MgCu2SiS2Se2 (space group Fmm2) / BEEF-vdW (remark: doubtful: it includes the strain energy of another functional's geometry) / enthalpy of formation: -0.63 eV atom⁻¹
AgCu7 (space group I4/mmm) / HSE06 hybrid DFT (remark: doubtful: it includes the strain energy of another functional's geometry) / enthalpy of formation: 0.05 eV atom⁻¹